crystal  space group  system  lab value  functional  remark  result
MgAsS$_{3}$  C2/m  temperature: 300 K  -  r2SCAN+rVV10  -  phonon frequency below which 50% of the heat is carried for a grain size of 100 nm 65 cm-1; phonon frequency below which 90% of the heat is carried for a grain size of 100 nm 161 cm-1
Ge(TeO3)2  P21/c  at 300 K  -  r²SCAN  -  phonon thermal conductivity (κ$_{ph}$) 7.4 W/m·K; lattice thermal conductivity κ$_{pure}$ of isotopically pure material 7.5 W/m·K; κ$_{ph}$ with boundary scattering for 100 nm grains 4.4 W/m·K; lattice thermal diffusivity α$_{L}$ 3.7 mm²/s; C$_{V}$/V 1.99 MJ/(m³ K); heat-capacity-weighted anharmonic linewidth (% of frequency) 1.3
Si(CN$_{2}$)$_{2}$  Pn$\bar{3}$m  mobile electrons  -  r2SCAN with spin–orbit coupling  -  (PF/τ)_max (300 K) 29 ×10¹⁰ W/(m K² s); (PF/τ)_max (600 K) 46 ×10¹⁰ W/(m K² s); (PF/τ)_max (900 K) 58 ×10¹⁰ W/(m K² s)
chalcopyrite ZnGeP$_{2}$  -  temperature: 300 K  thermal conductivity = 36 W/(m K) (chalcopyrite, single crystal)  r²SCAN  -  phonon thermal conductivity (κ$_{ph}$) 42 W/m·K; lattice thermal conductivity κ$_{pure}$ of isotopically pure material 45 W/m·K; κ$_{ph}$ with boundary scattering for 100 nm grains 11 W/m·K; lattice thermal diffusivity α$_{L}$ 23 mm²/s; C$_{V}$/V 1.82 MJ/(m³ K); heat-capacity-weighted anharmonic linewidth (% of frequency) 0.72
stillwellite-type BaBPO$_{5}$  -  holes in the valence band  -  HSE06 with spin–orbit coupling  -  Seebeck coefficient (1e+18 cm⁻³ doping, 600 K) 695 uV/K; Seebeck coefficient (1e+19 cm⁻³ doping, 600 K) 497 uV/K; Seebeck coefficient (1e+20 cm⁻³ doping, 600 K) 300 uV/K; Seebeck coefficient (1e+21 cm⁻³ doping, 600 K) 108 uV/K
HgTiO$_{3}$  R$\bar{3}$c  holes in the valence band  -  r2SCAN with spin–orbit coupling  -  (PF/τ)_max (300 K) 10 ×10¹⁰ W/(m K² s); (PF/τ)_max (600 K) 29 ×10¹⁰ W/(m K² s); (PF/τ)_max (900 K) 42 ×10¹⁰ W/(m K² s)
Cu$_{2}$FeSiSe$_{4}$  I$\bar{4}$2m  -  -  r²SCAN  without LO-TO splitting  top zone-centre optical mode 396 cm-1
Bi$_{2}$Se$_{3}$  C2/m  mobile electrons  -  HSE06 with spin–orbit coupling  -  Seebeck coefficient (1e+18 cm⁻³ doping, 300 K) -363 uV/K; Seebeck coefficient (1e+19 cm⁻³ doping, 300 K) -180 uV/K; Seebeck coefficient (1e+20 cm⁻³ doping, 300 K) -58 uV/K